At the HSE06 level, Ge3TeSe2 in P3m1, trigonal shows a calculated energy band gap of 0.8 eV. According to r2SCAN, Li3AgCl4 in Pmn2_1, orthorhombic has a volume of 22 A^3/atom. At the r2SCAN level, ordered CdTe0.2S0.8 in I-4m2, tetragonal shows a mass density of 5.00 g/cm³, an energy relative to the most stable decomposition products of 24 meV atom⁻¹ and a crystal binding energy relative to isolated atoms of 2.68 eV per atom. According to HSE06, matlockite-type barium chloride fluoride has a calculated energy band gap of 6.8 eV.